At the PET-OMAD-S (machine-learned potential) level, AlGa2N3 (Imm2) shows a formation enthalpy of -0.9 eV per atom.